First-principles data

exchange reaction SnCl$_4$(g) + SiH$_2$Cl$_2$(g) → SnHCl$_3$(g) + SiHCl$_3$(g) by ωB97M-V//ωB97X-D3(BJ) (remark: not checked against measurements) -> reaction enthalpy ΔH$_r$ (298 K) -27.3 kJ/mol, Gibbs free energy change for the reaction at 100 °C and 1 bar -30.3 kJ/mol, Gibbs free energy change for the reaction at 200 °C and 1 bar -31.5 kJ/mol, Gibbs free energy change for the reaction at 300 °C and 1 bar -32.7 kJ/mol, Gibbs free energy change for the reaction at 400 °C and 1 bar -34.1 kJ/mol
gas-phase reaction Ni(EtCp)2 + HF → Ni(EtCp)F + EtCpH by ωB97M-V//PBE0-D3(BJ) (remark: not checked against measurements) -> ΔrH(298 K) 57.1 kJ/mol, Gibbs energy change on reaction at 298 K and 1 bar 40 kJ/mol, Gibbs energy change on reaction at 500 K and 1 bar 28 kJ/mol, Gibbs energy change on reaction at 700 K and 1 bar 18 kJ/mol
gas-phase reaction V(NtBu)(NMe2)3 → V(NtBu)H(NMe2)2 + MeN=CH2 by r2SCAN-D4//PBE0-D3(BJ) (remark: not checked against measurements) -> ΔrH(298 K) 186.7 kJ/mol
gas-phase reaction BH2(NEt2) → BH + HNEt2 by PBE0-D3(BJ) (remark: not checked against measurements) -> ΔrH(298 K) 523.9 kJ/mol, ΔS$_{rxn}$ at 298 K and 1 bar 151 J/(mol K)
the gas-phase protolysis WOF4 + CH3OH → WO(CH3O)F3 + HF by r2SCAN-D4//ωB97X-D3(BJ) (remark: the same calculation in ωB97M-V missed its lab check on transition metals' reaction enthalpies) -> reaction enthalpy ΔH$_r$ (298 K) 4.1 kJ/mol
gas-phase reaction Sn(NEtMe)4 + NH3 → Sn(NH2)(NEtMe)3 + HNEtMe by r2SCAN-D4//PBE0-D3(BJ) (remark: not checked against measurements) -> ΔrH(298 K) -3.9 kJ/mol
the gas-phase reaction Al(N(CH3)2)2(acac) → Al(CH3C(O)CHC(CH2)O)(N(CH3)2) + HN(CH3)2, acac: acetylacetonate by PBE0-D3(BJ) (remark: not checked against measurements) -> heat of reaction, ΔH, at 298 K 183.4 kJ/mol, ΔS$_{rxn}$ (298 K, 1 bar) 163 J/(mol K)
gas-phase reaction LuEt3 → LuHEt2 + C2H4 by PBE0-D3(BJ) (remark: not checked against measurements) -> ΔrH(298 K) 128.5 kJ/mol, ΔS$_{rxn}$ at 298 K and 1 bar 160 J/(mol K)
gas-phase insertion Ni(tmeda)Cl2 + SiH2 → Ni(SiH2Cl)(tmeda)Cl, tmeda: tetramethylethylenediamine by PW6B95-D3(BJ)//ωB97X-D3(BJ) (remark: the same calculation in ωB97M-V missed its lab check on transition metals' reaction enthalpies) -> reaction enthalpy ΔH$_r$ (298 K) -216.3 kJ/mol
gas-phase reaction AlH2Et → AlH + C2H6 by CCSD(T)//PBE0-D3(BJ) (remark: not checked against measurements) -> ΔrH(298 K) 97.1 kJ/mol
gas-phase reaction MoH(NMe2)3 → Mo(NMe2)2 + HNMe2 by r2SCAN-D4//PBE0-D3(BJ) (remark: not checked against measurements; a ground state's spin is unsure) -> ΔrH(298 K) 182.0 kJ/mol
abstraction reaction SiF$_4$ + SiH$_3$ → SiF$_3$ + SiH$_3$F in the gas phase by PW6B95-D3(BJ)//ωB97X-D3(BJ) -> reaction enthalpy ΔH$_r$ (298 K) 50.6 kJ/mol
the gas-phase reaction CH2CHNCH2 → CH2CH + CH2N by ωB97M(2)//PBE0-D3(BJ) (remark: not checked against measurements) -> heat of reaction, ΔH, at 298 K 372.3 kJ/mol
gas-phase oxidative addition of HCl to RhCl(CO) to form RhHCl$_2$(CO) by PW6B95-D3(BJ)//ωB97X-D3(BJ) (remark: the same calculation in ωB97M-V missed its lab check on transition metals' reaction enthalpies) -> reaction enthalpy ΔH$_r$ (298 K) -85.3 kJ/mol
gas-phase ligand-exchange reaction ScCl$_3$ + SiH$_3$N(CH$_3$)$_2$ → Sc(N(CH$_3$)$_2$)Cl$_2$ + SiH$_3$Cl by PBE0-D3(BJ)//ωB97X-D3(BJ) (remark: not checked against measurements) -> reaction enthalpy ΔH$_r$ (298 K) 35.8 kJ/mol
gas-phase reaction HCN → CN + H by ωB97M(2)//PBE0-D3(BJ) -> heat of reaction, ΔH, at 298 K 538.5 kJ/mol
gas-phase reaction SiH3OH → SiH2OH + H by rev-vdW-DF2//PBE0-D3(BJ) (remark: not checked against measurements) -> heat of reaction, ΔH, at 298 K 374.5 kJ/mol
the gas-phase addition MoO2Br2 + Si2H6 → Mo(SiH3O)2Br2 by r2SCAN-D4//ωB97X-D3(BJ) (remark: not checked against measurements) -> reaction enthalpy ΔH$_r$ (298 K) -126.0 kJ/mol
gas-phase reaction SiMe4 + H2S → SiMe3(SH) + CH4 by PBE0-D3(BJ) (remark: not checked against measurements) -> ΔrH(298 K) -68.6 kJ/mol, ΔS$_{rxn}$ at 298 K and 1 bar 9 J/(mol K)
the gas-phase reaction AlH2(dmap) → AlH2 + dmap, dmap: 1-dimethylamino-2-propoxide by optB88-vdW//PBE0-D3(BJ) (remark: not checked against measurements) -> heat of reaction, ΔH, at 298 K 512.0 kJ/mol
gas-phase reaction Mo(MeCp)(CO)(NO) + Si(OH)(NH2)3 → MoH(OSi(NH2)3)(MeCp)(CO)(NO), second reactant: a molecular model of a silanol on nitride; surface modeled: silicon nitride by PBE0-D3(BJ)//ωB97X-D3(BJ) (remark: not checked against measurements) -> reaction enthalpy ΔH$_r$ (298 K) -103.2 kJ/mol
gas-phase reaction Al(N(CH3)2)2F → Al(N(CH3)2)2 + F by RPBE//PBE0-D3(BJ) (remark: not checked against measurements) -> heat of reaction, ΔH, at 298 K 625.6 kJ/mol
gas-phase reaction Hf(OtBu)4 + NH3 → Hf(NH2)(OtBu)3 + tBuOH by ωB97M-V//PBE0-D3(BJ) (remark: not checked against measurements) -> ΔrH(298 K) 77.1 kJ/mol, Gibbs energy change on reaction at 298 K and 1 bar 72 kJ/mol, Gibbs energy change on reaction at 500 K and 1 bar 65 kJ/mol, Gibbs energy change on reaction at 700 K and 1 bar 58 kJ/mol
the gas-phase abstraction PtCl2(CO)2 + H → PtCl(CO)2 + HCl by PBE0-D3(BJ)//ωB97X-D3(BJ) (remark: the same calculation in ωB97M-V missed its lab check on transition metals' reaction enthalpies; strong spin-orbit coupling is left out) -> reaction enthalpy ΔH$_r$ (298 K) -102.6 kJ/mol
the gas-phase abstraction SiH2I2 + CH3 → SiHI2 + CH4 by PW6B95-D3(BJ)//ωB97X-D3(BJ) -> reaction enthalpy ΔH$_r$ (298 K) -85.1 kJ/mol
abstraction reaction Al(CH$_3$)$_2$Cl + Cl → Al(CH$_2$)(CH$_3$)Cl + HCl in the gas phase by PW6B95-D3(BJ)//ωB97X-D3(BJ) -> reaction enthalpy ΔH$_r$ (298 K) -16.5 kJ/mol
gas-phase reaction Cu(iPr-amd) + H2O → Cu(OH) + HiPr-amd, iPr-amd: N,N'-diisopropylacetamidinato by CCSD(T)//PBE0-D3(BJ) (remark: not checked against measurements; a large T1 diagnostic) -> ΔrH(298 K) 70.6 kJ/mol
exchange reaction Rh(CH$_2$CHCH$_2$)(CO)$_2$(g) + Si$_2$H$_6$(g) → RhH(CO)$_2$(g) + CH$_2$CHCH$_2$SiH$_2$SiH$_3$(g) by CCSD(T)//ωB97X-D3(BJ) (remark: not checked against measurements) -> reaction enthalpy ΔH$_r$ (298 K) 125.1 kJ/mol
gas-phase reaction Al(N(CH3)2)3 → Al(CH3NCH2)(N(CH3)2)2 + H by ωB97M-V//PBE0-D3(BJ) (remark: not checked against measurements) -> heat of reaction, ΔH, at 298 K 375.6 kJ/mol
gas-phase silylation MoH2Cp2 + SiH2Cl2 → MoH(SiHCl2)Cp2 + H2 by ωB97M-V//ωB97X-D3(BJ) (remark: not checked against measurements) -> reaction enthalpy ΔH$_r$ (298 K) -69.0 kJ/mol, Gibbs free energy change for the reaction at 100 °C and 1 bar -49.7 kJ/mol, Gibbs free energy change for the reaction at 200 °C and 1 bar -44.4 kJ/mol, Gibbs free energy change for the reaction at 300 °C and 1 bar -39.3 kJ/mol, Gibbs free energy change for the reaction at 400 °C and 1 bar -34.4 kJ/mol
the gas-phase reaction SiH3OCH3 → SiH2OCH3 + H by ωB97M(2)//PBE0-D3(BJ) (remark: not checked against measurements) -> heat of reaction, ΔH, at 298 K 388.6 kJ/mol
the gas-phase reaction PtMe2(cod) + HF → PtMeF(cod) + CH4, cod: 1,5-cyclooctadiene by PBE0-D3(BJ) (remark: not checked against measurements) -> ΔrH(298 K) -44.2 kJ/mol, ΔS$_{rxn}$ at 298 K and 1 bar 3 J/(mol K)